First-principles data

CH<sub>3</sub>O(ads) → HCHO(ads) + H(ads) on Al-terminated Al<sub>3</sub>Ta(110) by r2SCAN+rVV10//rev-vdW-DF2 (remark: the same calculation in rev-vdW-DF2 missed its lab check) -> forward activation barrier from the adsorbed reactant 1.95 eV
monoclinic gallium sesquioxide in C2/m, β-gallia-type structure, axes b < c < a, β = 104°, in shear on (100) along [001], other stresses relaxed by r2SCAN meta-GGA -> strain along the plane normal under 21% shear 5.0 %, strain along the plane normal under 21.9% shear 5.7 %, strain along the plane normal under 22.3% shear 6.1 %
bare W(100), one impact of a neutral 8 eV He atom, incident along the normal, on a line that passes 1.45 Å from W at the top and 1.70 Å from W at the top, slab at 0 K, depths below the host's highest atom, negative above it by r2SCAN molecular dynamics (remark: one trajectory, not a mean) -> projectile nearest-neighbour distance after 24.2 fs 1.48 angstrom, projectile nearest-neighbour distance after 27.6 fs 1.64 angstrom, projectile nearest-neighbour distance after 36.5 fs 1.70 angstrom, projectile nearest-neighbour distance after 43.8 fs 2.32 angstrom, projectile nearest-neighbour distance after 47.3 fs 2.82 angstrom, projectile nearest-neighbour distance after 54.3 fs 3.97 angstrom
gaseous CoMe, name: methylcobalt by CCSD(T)//ωB97X-D3(BJ) (remark: not checked against measurements; a ground state's spin is unsure; spin-contaminated) -> vertical detachment energy of the anion 0.77 eV
one B atom filling a single Ti vacancy 3.8 Å beneath the Si/Ti-terminated (0001) facet of Ti<sub>5</sub>Si<sub>3</sub>, B relaxes off the site by rev-vdW-DF2 -> perpendicular height of boron measured from the outermost atoms of the clean surface -3.83 angstrom, deviation of the boron atom from the regular lattice position 0.93 angstrom, distance from the boron atom to its nearest silicon neighbor 2.09 angstrom, distance from the boron atom to its nearest titanium neighbor 2.33 angstrom, Bader charge on B -1.19 e, maximum host-atom displacement Δr<sub>max</sub> 0.28 angstrom
the gas-phase dissociative ionization e⁻ + PtCp(OH) → PtCp + OH⁺ + 2 e⁻ by PBE0-D3(BJ)//ωB97X-D3(BJ) (remark: not checked against measurements) -> minimum energy thermochemically required for the reaction at 0 K 16.64 eV
orthorhombic disilicon dinitride oxide in Cmc2<sub>1</sub>, Ce atom occupying a Si lattice site (Ce<sub>Si</sub>) by DD-RSH-CAM (remark: not checked against measurements) -> minimum stable charge q<sub>min</sub> -3 e
gaseous PbCl4, name: lead tetrachloride by ωB97X-D3(BJ) -> zero-point energy 0.121 eV, ω<sub>min</sub> (harmonic) 81 cm⁻¹, highest harmonic frequency 376 cm⁻¹
scission of surface-bound MoO(C<sub>2</sub>H<sub>4</sub>)Cl<sub>3</sub> into surface-bound MoOCl<sub>3</sub> and C<sub>2</sub>H<sub>4</sub> on Mo(110) by optB88-vdW//rev-vdW-DF2 (remark: the same calculation in rev-vdW-DF2 missed its lab check; only an estimate, as no saddle converged) -> forward activation barrier from the adsorbed reactant 1.13 eV
gaseous WO(NH2), name: amidooxotungsten by binary-encounter-Bethe (BEB) theory on Hartree-Fock orbitals with an ωB97M-V threshold (remark: not checked against measurements; Hartree-Fock's electronic state may differ from DFT's) -> total electron ionization (EI) cross-section maximum 8.66 Å², E(σ<sub>max</sub>) for electron-impact ionization 78 eV
wurtzite gallium mononitride, Na atom occupying a Ga lattice site (Na<sub>Ga</sub>), charge -2, no free-carrier scattering, 1e20 defects/cm³, 300 K, relaxation-time approximation by HSE06 (partly with r2SCAN force constants) + T-matrix and Boltzmann transport (remark: the same calculation in r2SCAN missed its lab check on dopants that give free carriers; the defect's scattering is probably a little low) -> ν at 50% cumulative κ<sub>L</sub> 2.3 THz, cutoff phonon mean free path for 50% accumulation of κ<sub>lat</sub> 620 nm
amorphous oxide with a metal composition of In:Ga:Zn = 1:3:6, Zn atom (bonded to 4 O; 3.66 Å from the defect) at interstitial H (charge +1; as a hydroxyl; nearest metals Zn at 2.4 Å, Zn at 2.5 Å, Zn at 2.7 Å, Ga at 2.9 Å and In at 2.9 Å) by r2SCAN meta-GGA (remark: not checked against measurements; a learned potential made the glass; without the cell's charged background, about 0.2 eV higher per unit of positive charge; with the core hole its sign may differ) -> Zn 1s BE shift (initial state only) vs. mean Zn BE of the defect-free film 0.62 eV, initial-state contribution to the Zn 1s binding energy shift, referenced to the same atom with no defect present 0.01 eV